Calculated properties

compound	space group	method	density [g/cm³]	energy above competing phases [meV/atom]
Ca$_{15}$CuO$_{16}$	Immm	r2SCAN0	3.58	33